Computed values

Task: estimate the r2SCAN result for a Ga atom (bonded to 4 O; 1.55 Å from the defect) at an O vacancy (charge +2; the missing O was bonded to 1 In and 2 Ga; nearest metals Ga at 1.6 Å, Ga at 2.1 Å, In at 2.3 Å, In at 3.3 Å and Zn at 3.6 Å) in non-crystalline InGaZnO₄ formed by cooling at 270 kelvin per picosecond (remark: such values missed their lab check; a learned potential made the glass; includes a lasting rearrangement of the glass).
Answer: gallium-71 quadrupolar coupling C_Q -14.5 MHz and η_Q 0.50

Task: estimate the r2SCAN with semicore states result for a Ga atom (bonded to 4 O at 1.82 to 1.87 Å) (the lower in coupling of 2 such) in amorphous multicomponent oxide with In, Ga and Zn cations in a mole ratio of 2:2:1 (defect-free quenched configuration #8) (remark: such values missed their lab check; a learned potential made the glass).
Answer: gallium-71 quadrupolar coupling C_Q 18.4 MHz

Q: What does r2SCAN give for a Ga atom (neighbours O at 1.76, 1.85 and 1.90 Å; H at 1.56 Å; nearest metal Ga at 3.10 Å; 1.56 Å from the defect) at an O vacancy holding two H (charge +2; as one H on metal and a hydroxyl; the missing O was bonded to 4 Ga; nearest metals Ga at 1.8 Å, Ga at 2.1 Å, Ga at 2.2 Å, Ga at 2.4 Å and Ga at 3.3 Å) in amorphous Ga2O3 (remark: such values missed their lab check; a learned potential made the glass)?
A: The gallium-71 quadrupolar coupling C_Q is -27.8 MHz and the η_Q is 0.29.

Task: estimate the r2SCAN with semicore states result for a Ga atom (bonded to 4 O at 1.82 to 1.86 Å) in amorphous multicomponent oxide with In, Ga and Zn cations in a mole ratio of 2:1:2 (defect-free quenched configuration #2) (remark: such values missed their lab check; a learned potential made the glass).
Answer: gallium-71 quadrupolar coupling C_Q 13.0 MHz

Task: estimate the HSE06 on r2SCAN geometries result for a Ga atom (bonded to 4 O at 1.79 to 1.89 Å) in amorphous multicomponent oxide with In, Ga and Zn cations in a mole ratio of 4:2:3 (defect-free quenched configuration #1) (remark: such values missed their lab check; a learned potential made the glass).
Answer: gallium-71 quadrupolar coupling C_Q 16.4 MHz

Task: estimate the HSE06 on r2SCAN geometries result for a Ga atom (bonded to 5 O; 2.42 Å from the defect) at interstitial H (charge +1; as a hydroxyl; nearest metals Ga at 2.4 Å, In at 2.6 Å, In at 2.6 Å, In at 2.9 Å and In at 3.2 Å) in indium gallium oxide (amorphous, 1 In per 1 Ga) (remark: such values missed their lab check; a learned potential made the glass).
Answer: gallium-71 quadrupolar coupling C_Q -27.2 MHz

Q: What does LAK on r2SCAN geometries give for a Ga atom (bonded to 5 O; 3.30 Å from the defect) at interstitial H (charge -1; as H on metal; nearest metals Zn at 1.6 Å, In at 2.2 Å, Ga at 2.2 Å, Ga at 3.3 Å and Zn at 3.6 Å) in amorphous In-Ga-Zn oxide (In:Ga:Zn = 1:2:1) (remark: such values missed their lab check; a learned potential made the glass; usually not the lowest form at this charge; includes a lasting rearrangement of the glass)?
A: The gallium-71 quadrupolar coupling C_Q is -14.2 MHz.

Task: estimate the HSE06 on r2SCAN geometries result for a Ga atom (bonded to 4 O at 1.87 to 1.98 Å) in amorphous multicomponent oxide with In, Ga and Zn cations in a mole ratio of 4:1:1 (defect-free quenched configuration #1) (remark: such values missed their lab check; a learned potential made the glass).
Answer: gallium-71 quadrupolar coupling C_Q -28.3 MHz

Task: estimate the LAK on r2SCAN geometries result for a Ga atom (bonded to 4 O; 3.93 Å from the defect) at an O vacancy holding one H (charge -1; as H on metal; the missing O was bonded to 3 Ga; nearest metals Ga at 1.6 Å, Ga at 1.8 Å, Ga at 2.1 Å, Ga at 3.4 Å and Ga at 3.6 Å) in amorphous In-Ga-Zn oxide (In:Ga:Zn = 1:3:2) (remark: such values missed their lab check; a learned potential made the glass; metals trap two of the electrons, and in HSE06 such forms are almost never as stable as charge +1).
Answer: gallium-71 quadrupolar coupling C_Q 13.1 MHz

Task: estimate the LAK on r2SCAN geometries result for a Ga atom (bonded to 4 O; 2.73 Å from the defect) at an O vacancy holding one H (charge +1; as H on metal; the missing O was bonded to 3 In and 1 Ga; nearest metals In at 1.9 Å, In at 2.2 Å, In at 2.6 Å, Ga at 2.7 Å and In at 3.8 Å) in amorphous multicomponent oxide with In, Ga and Zn cations in a mole ratio of 3:2:1 (remark: such values missed their lab check; a learned potential made the glass; the sign means little, as η is near 1).
Answer: gallium-71 quadrupolar coupling C_Q -25.1 MHz

Q: What does LAK on r2SCAN geometries give for a Ga atom (bonded to 4 O; 3.29 Å from the defect) at interstitial H (charge -1; as H on metal; nearest metals Zn at 1.9 Å, In at 2.0 Å, In at 2.2 Å, Zn at 3.2 Å and Ga at 3.3 Å) in amorphous multicomponent oxide with In, Ga and Zn cations in a mole ratio of 5:1:6 (remark: such values missed their lab check; a learned potential made the glass; usually not the lowest form at this charge)?
A: The gallium-71 quadrupolar coupling C_Q is 17.9 MHz.

Task: estimate the HSE06 on r2SCAN geometries result for a Ga atom (bonded to 4 O; 2.37 Å from the defect) at interstitial H (charge +1; as a hydroxyl; nearest metals Ga at 2.4 Å, Ga at 2.4 Å, Ga at 2.9 Å, Ga at 3.1 Å and Ga at 3.7 Å) in amorphous Ga-Zn oxide (Ga:Zn = 1:1) (remark: such values missed their lab check; a learned potential made the glass; the sign means little, as η is near 1).
Answer: gallium-71 quadrupolar coupling C_Q -8.6 MHz

Task: estimate the HSE06 on r2SCAN geometries result for a Ga atom (bonded to 4 O; 3.74 Å from the defect) at an O vacancy holding one H (charge -1; as H on metal; the missing O was bonded to 3 Ga; nearest metals Ga at 2.1 Å, Ga at 2.2 Å, Ga at 2.3 Å, Ga at 3.1 Å and Ga at 3.7 Å) in indium gallium oxide (amorphous, 1 In per 5 Ga) (remark: such values missed their lab check; a learned potential made the glass; metals trap two of the electrons, and in HSE06 such forms are almost never as stable as charge +1; includes a lasting rearrangement of the glass).
Answer: gallium-71 quadrupolar coupling C_Q -12.3 MHz

Task: estimate the HSE06 on r2SCAN geometries result for a Ga atom (neighbours O at 1.86, 1.97, 1.99 and 1.99 Å; H at 1.62 Å; nearest metal Ga at 2.69 Å; 1.62 Å from the defect) at an O vacancy holding one H (charge -1; as H on metal; the missing O was bonded to 3 Ga; nearest metals Ga at 1.8 Å, Ga at 2.4 Å, Ga at 2.5 Å, Ga at 2.6 Å and Zn at 3.0 Å) in gallium zinc oxide (amorphous, 2 Ga per 1 Zn) (remark: such values missed their lab check; a learned potential made the glass; metals trap two of the electrons, and in HSE06 such forms are almost never as stable as charge +1; the sign means little, as η is near 1).
Answer: gallium-71 quadrupolar coupling C_Q 12.7 MHz and η_Q 0.99

Task: estimate the r2SCAN result for a Ga atom (bonded to 4 O at 1.85 to 2.00 Å) in amorphous multicomponent oxide with In, Ga and Zn cations in a mole ratio of 2:1:1 (defect-free quenched configuration #6) (remark: such values missed their lab check; a learned potential made the glass).
Answer: gallium-71 quadrupolar coupling C_Q 21.6 MHz and η_Q 0.70

Task: estimate the HSE06 on r2SCAN geometries result for a Ga atom (bonded to 5 O; 3.66 Å from the defect) at interstitial H (charge -1; as H on metal; nearest metals In at 1.7 Å, Zn at 2.4 Å, Zn at 2.4 Å, Zn at 2.5 Å and In at 2.8 Å) in amorphous multicomponent oxide with In, Ga and Zn cations in a mole ratio of 3:1:2 (remark: such values missed their lab check; a learned potential made the glass; usually not the lowest form at this charge; the sign means little, as η is near 1).
Answer: gallium-71 quadrupolar coupling C_Q 9.9 MHz